Calculated properties

Formula, Symmetry, Case, experiment, Functional, Formation energy [eV per atom]
CuKS4Sc2, Cmcm, -, -, HSEsol, -1.75
As2CuLi2Sc, P3m1, -, -, r2SCAN, -0.90
Cl4O4TaTc, Amm2, -, -, vdW-DF3-opt2, -1.60
Cl6GdLa, P-1, -, -, r2SCAN, -2.69
BiMnO6Ru, P-31c, -, -, r2SCAN, -1.50
FeLu3O6, Cm, -, -, r2SCAN, -3.21
Bi2HgO2Se2, P-4m2, -, -, HSE06+D3, -0.78
RhSi3Y5, P63/mcm, -, -, r2SCAN, -0.72
Li2Ni3O6Ti, Fmmm, -, -, r²SCAN+U, -2.03
FeO6RhSr2, I4/mmm, -, -, r²SCAN+U, -2.10
C2PS2U5, R-3m, -, -, r2SCAN, -1.05
CoFeKS2, I-4m2, spin-paired calculation, -, r2SCAN, -0.59
cubic perovskite O3SrTa, Pm-3m, -, -, PBEsol, -2.96
CLu2S, R-3m, -, -, r2SCAN, -1.56
LiO6Tc2V, R3, -, -, r2SCAN, -2.00
Ba2ClN, R-3m, -, -, r²SCAN+rVV10, -1.66
Cs2O, P42/nmc, -, "Cs2O (R-3m): formation enthalpy -82.1 kcal/mol, or -1.19 eV/atom (298 K)", PBE, -0.90
O6Sr3Tm2, R3, -, -, r2SCAN, -3.37
BaEu2HfO6, C2/m, -, -, r2SCAN, -3.20
Cu4KTe4, Pmma, -, -, r2SCAN, -0.31
BiF6Y, P-6, -, -, r2SCAN, -3.52
CrLi2O4V, Imma, -, -, r²SCAN+U, -2.44
LiMn2O6Re, R3, -, -, r2SCAN, -1.96
C40 NbSi2, P6222, -, formation enthalpy -138 kJ/mol (298 K), r2SCAN, -0.53